At the BEEF-vdW on rescaled rev-vdW-DF2 geometries level, Pd in place of one Mo atom 5.0 Å below the Si-terminated tetragonal MoSi2(112) surface (remark: the same calculation in rev-vdW-DF2 missed its lab check on pure metals) shows an E_sub (Pd replacing Mo, solid Pd and Mo as references) of 1.83 eV.
According to rev-vdW-DF2, a single Hf_Si defect in the first atomic layer of Ni/Si-terminated NiSi(111) (indexed with b < a < c) (remark: this method missed its lab check on pure metals) has an E_sub (Hf replacing Si, solid Hf and Si as references) of 0.08 eV and an energy of the impurity at this site relative to the same kind of site 4.9 Å deep (negative means more stable here) of -0.44 eV.
According to r²SCAN+rVV10 on rescaled rev-vdW-DF2 geometries, substitutional F on the Si site 3.1 Å below the Ni-terminated δ-Ni2Si(100) surface (indexed with b < a < c) (remark: the same calculation in rev-vdW-DF2 missed its lab check on pure metals; the clean slab may be magnetic) has a substitution energy ΔE_sub (F source: HF gas minus 0.5 H2, Si sink: solid Si) of 4.25 eV.
At the r²SCAN+rVV10 on rescaled rev-vdW-DF2 geometries level, As substituting for one Si atom in the outermost atomic layer of Si-terminated IrSi(011) (indexed with b < a < c) (remark: the same calculation in rev-vdW-DF2 missed its lab check on pure metals) shows an E_subst for As replacing Si, with μ(As) = E(AsH3, gas) − (3/2)E(H2, gas) and μ(Si) = E(solid Si) per atom of -0.63 eV.
According to RPBE on rescaled rev-vdW-DF2 geometries, Al in place of one Ti atom 3.1 Å below the Si/Ti-terminated TiSi(210) surface (axes b < c < a) (remark: the same calculation in rev-vdW-DF2 missed its lab check on pure metals) has an E_sub (Al replacing Ti, solid Al and Ti as references) of 2.44 eV and an energy of the impurity at this site relative to the same kind of site 5.1 Å deep (negative means more stable here) of -0.20 eV.
According to RPBE on rescaled rev-vdW-DF2 geometries, substitutional Mg at the Ti site 1.3 Å below the Al-terminated γ-TiAl(110) surface (indexed on the four-atom unit cell) (remark: the same calculation in rev-vdW-DF2 missed its lab check on pure metals) has an E_sub (Mg replacing Ti, solid Mg and Ti as references) of 0.68 eV and an energy of the impurity at this site relative to the same kind of site 4.2 Å deep (negative means more stable here) of -0.13 eV.
At the r²SCAN+rVV10 on rescaled rev-vdW-DF2 geometries level, Ti_Pt in the outermost atomic layer of Pt(111) (remark: the same calculation in rev-vdW-DF2 missed its lab check on pure metals) shows an E_sub (Ti replacing Pt, solid Ti and Pt as references) of -3.32 eV and an energy of the impurity at this site relative to the same kind of site 4.6 Å deep (negative means more stable here) of 0.97 eV.
According to rev-vdW-DF2, Mo in place of one Al atom in the top plane of the Al/Sc-terminated Al3Sc(111) surface (remark: this method missed its lab check on pure metals) has an E_sub (Mo replacing Al, solid Mo and Al as references) of 1.75 eV and an energy of the impurity at this site relative to the same kind of site 4.9 Å deep (negative means more stable here) of 0.69 eV.